Crystal	Case	Functional	Remark	Result
a-SiO₂ (4.1 OH/nm²)	reaction O-H* + Ru(EtCp)2 → O-Ru(EtCp)* + EtCpH (Ru(EtCp)2 = bis(ethylcyclopentadienyl)ruthenium) at a full inhibitor layer of (dimethylamino)trimethylsilane (bound by SiMe3(NMe2) + H* → SiC3H9* + C2H7N; 2.8 per nm²), less one molecule per cell,, 1.45 nm² slab cell, gas phase at 10 Pa	transition-state theory on optB88-vdW//r²SCAN+rVV10	not checked against measurements; one patch of a glass that a learned potential made; the slab has a lower form; with estimated vibrations	log10 of the site-normalized net reaction rate in s⁻¹ at 150 °C, with competing channels neglected -20.6; log10 of the site-normalized net reaction rate in s⁻¹ at 250 °C, with competing channels neglected -17.3; log10 of the site-normalized net reaction rate in s⁻¹ at 350 °C, with competing channels neglected -15.0
bare W(110)	reaction SiMe3Cl → C3H8ClSi* + H* (by C-H scission; SiMe3Cl = chlorotrimethylsilane), 1.13 nm² cell, gas at 10 Pa	transition-state theory on rev-vdW-DF2//r²SCAN+rVV10	this method missed its lab check on sticking probabilities; assumes that the H is carried off; with estimated vibrations	log10 of the site-normalized net reaction rate in s⁻¹ at 150 °C, with competing channels neglected 2.2; log10 of the site-normalized net reaction rate in s⁻¹ at 250 °C, with competing channels neglected 1.9; log10 of the site-normalized net reaction rate in s⁻¹ at 350 °C, with competing channels neglected 1.7; log10 of the site-normalized net reaction rate in s⁻¹ at 450 °C, with competing channels neglected 1.5
clean molybdenum (110) surface	reaction MoO2Cl2 → MoOCl2* + O* at a full inhibitor layer of ethanol (bound by EtOH → C2H5O* + ½ H2; 5.9 per nm²), 1.54 nm² slab cell, gas phase at 10 Pa	transition-state theory on rev-vdW-DF2//r²SCAN+rVV10	not checked against measurements; from a constrained structure, not a true saddle; the adsorbed precursor is ionized, so this holds only at about one per cell; the inhibitors move aside, over an unknown barrier; the rate leaves out the wait in a deeper state, so may be far too fast; the top may be a constrained point on the way into the layer; with estimated vibrations	log10 of the site-normalized net reaction rate in s⁻¹ at 250 °C, with competing channels neglected 3.9; log10 of the site-normalized net reaction rate in s⁻¹ at 400 °C, with competing channels neglected 3.2; log10 of the site-normalized net reaction rate in s⁻¹ at 550 °C, with competing channels neglected 2.6
NH₂/NH-terminated amorphous Si₃N₄ (4.3 NH₂/nm², 4.3 NH/nm²)	reaction N-H* + HfCpCl3 → N-HfCl3* + CpH (HfCpCl3 = trichloro(cyclopentadienyl)hafnium), 1.16 nm² slab cell, gas phase at 10 Pa	transition-state theory on rev-vdW-DF2//r²SCAN+rVV10	this method missed its lab check on sticking probabilities; its edge-sharing tetrahedra may be unusually reactive; one patch of a glass that a learned potential made; the slab has a lower form; with estimated vibrations	log10 of the site-normalized net reaction rate in s⁻¹ at 150 °C, with competing channels neglected -8.2; log10 of the site-normalized net reaction rate in s⁻¹ at 250 °C, with competing channels neglected -7.4; log10 of the site-normalized net reaction rate in s⁻¹ at 350 °C, with competing channels neglected -6.8; log10 of the site-normalized net reaction rate in s⁻¹ at 450 °C, with competing channels neglected -6.3
clean ruthenium (0001) surface	reaction EtSH → C2H5S* + H* (EtSH = ethanethiol), 1.01 nm² slab cell, gas phase at 10 Pa	transition-state theory on rev-vdW-DF2//r²SCAN+rVV10	this method missed its lab check on sticking probabilities	log10 of the site-normalized net reaction rate in s⁻¹ at 150 °C, with competing channels neglected 4.5; log10 of the site-normalized net reaction rate in s⁻¹ at 250 °C, with competing channels neglected 4.5; log10 of the site-normalized net reaction rate in s⁻¹ at 350 °C, with competing channels neglected 4.4; log10 of the site-normalized net reaction rate in s⁻¹ at 450 °C, with competing channels neglected 4.4
amorphous WO3 with 4.1 OH per nm² (a model of tungsten's native oxide)	reaction O-H* + Si(nPr)(OMe)3 → O-Si(nPr)(OMe)2* + MeOH (Si(nPr)(OMe)3 = trimethoxy(propyl)silane), 1.46 nm² cell, gas at 10 Pa	transition-state theory on r²SCAN+rVV10	this method missed its lab check on sticking probabilities; a higher saddle may lie on the way; an upper limit; no saddle was found; one patch of a glass that a learned potential made	log10 of the site-normalized net reaction rate in s⁻¹ at 150 °C, with competing channels neglected 4.3; log10 of the site-normalized net reaction rate in s⁻¹ at 250 °C, with competing channels neglected 4.3; log10 of the site-normalized net reaction rate in s⁻¹ at 350 °C, with competing channels neglected 4.2; log10 of the site-normalized net reaction rate in s⁻¹ at 450 °C, with competing channels neglected 4.2
Cu₂O(100) with 5.6×10¹⁴ cm⁻² bridging OH (copper native oxide model)	reaction [C2H5O]* + Ru(tmm)(CO)3 → [C2H5O]Ru(tmm)(CO)2* + CO (Ru(tmm)(CO)3 = tricarbonyl(trimethylenemethane)ruthenium) at a full inhibitor layer of ethanol (bound by EtOH + OH* → C2H5O* + H2O; 5.6 per nm²), less one molecule per cell,, 1.43 nm² slab cell, gas phase at 10 Pa	transition-state theory on HSE06-D3(BJ)//r²SCAN+rVV10	not checked against measurements; a higher saddle may lie on the way; a surface atom is drawn up, over an unknown barrier; an unconfirmed saddle; with estimated vibrations	log10 of the site-normalized net reaction rate in s⁻¹ at 150 °C, with competing channels neglected -35.4; log10 of the site-normalized net reaction rate in s⁻¹ at 250 °C, with competing channels neglected -28.9; log10 of the site-normalized net reaction rate in s⁻¹ at 350 °C, with competing channels neglected -24.5
amorphous HfO2 with 6.7 OH per nm²	reaction O-H* + HfCl4 → O-HfCl3* + HCl at a full inhibitor layer of ethanethiol (bound by EtSH + OH* → C2H5S* + H2O; 3.3 per nm²), less one molecule per cell,, 1.19 nm² cell, gas at 10 Pa	transition-state theory on r²SCAN+rVV10	not checked against measurements; one patch of a glass that a learned potential made; with estimated vibrations	log10 of the site-normalized net reaction rate in s⁻¹ at 150 °C, with competing channels neglected -6.0; log10 of the site-normalized net reaction rate in s⁻¹ at 250 °C, with competing channels neglected -2.4; log10 of the site-normalized net reaction rate in s⁻¹ at 350 °C, with competing channels neglected 0.1
a-Al₂O₃ (7.2 OH/nm²)	reaction C2H5S* + H2 → EtSH + H* at a full inhibitor layer of ethanethiol (bound by EtSH + OH* → C2H5S* + H2O; 4.5 per nm²), 1.11 nm² slab cell, gas phase at 10 Pa	transition-state theory on r²SCAN+rVV10	this method missed its lab check on layers' densities and losses; an approximate top, which may be no true saddle; one patch of a glass that a learned potential made; the slab has a lower form	log10 of the site-normalized net reaction rate in s⁻¹ at 150 °C, with competing channels neglected -14.7; log10 of the site-normalized net reaction rate in s⁻¹ at 250 °C, with competing channels neglected -11.5; log10 of the site-normalized net reaction rate in s⁻¹ at 350 °C, with competing channels neglected -9.3; log10 of the site-normalized net reaction rate in s⁻¹ at 450 °C, with competing channels neglected -7.7
a-TiO₂ (4.1 OH/nm²)	reaction O-H* + HfCp2Cl2 → O-Hf(C5H5)2Cl* + HCl (HfCp2Cl2 = dichlorobis(cyclopentadienyl)hafnium), 1.46 nm² slab cell, gas phase at 10 Pa	transition-state theory on HSE06-D3(BJ)//r²SCAN+rVV10	r2SCAN+rVV10 missed its lab check on sticking probabilities; a lower path may exist; one patch of a glass that a learned potential made; the saddle covers only part of the step	log10 of the site-normalized net reaction rate in s⁻¹ at 150 °C, with competing channels neglected 3.8; log10 of the site-normalized net reaction rate in s⁻¹ at 250 °C, with competing channels neglected 4.0; log10 of the site-normalized net reaction rate in s⁻¹ at 350 °C, with competing channels neglected 3.8; log10 of the site-normalized net reaction rate in s⁻¹ at 450 °C, with competing channels neglected 3.3
pristine (100) surface of TiN	reaction RuCp2 → C10H9Ru* + H* (by C-H scission, on the surface's metal atoms; RuCp2 = bis(cyclopentadienyl)ruthenium) at a full inhibitor layer of butylphosphonic acid (bound by BuPO3H2 → PC4H10O3* + ½ H2; 5.6 per nm²), 1.78 nm² slab cell, gas phase at 10 Pa	transition-state theory on optB88-vdW//r²SCAN+rVV10	not checked against measurements; a surface atom is drawn up, over an unknown barrier; from a constrained structure, not a true saddle; its electronic state is in doubt; the final products' energy is unknown; with estimated vibrations	log10 of the site-normalized net reaction rate in s⁻¹ at 150 °C, with competing channels neglected -121.8; log10 of the site-normalized net reaction rate in s⁻¹ at 250 °C, with competing channels neglected -98.4; log10 of the site-normalized net reaction rate in s⁻¹ at 350 °C, with competing channels neglected -82.5
clean copper (111) surface	reaction C5H4N* + H2O → pyridine + OH* at a full inhibitor layer of pyridine (bound by pyridine → C5H4N* + ½ H2; 4.7 per nm²), 1.48 nm² slab cell, gas phase at 10 Pa	transition-state theory on r²SCAN+rVV10	this method missed its lab check on layers' densities and losses; a higher saddle may lie on the way	log10 of the site-normalized net reaction rate in s⁻¹ at 150 °C, with competing channels neglected -6.6; log10 of the site-normalized net reaction rate in s⁻¹ at 250 °C, with competing channels neglected -5.2; log10 of the site-normalized net reaction rate in s⁻¹ at 350 °C, with competing channels neglected -4.2; log10 of the site-normalized net reaction rate in s⁻¹ at 450 °C, with competing channels neglected -3.5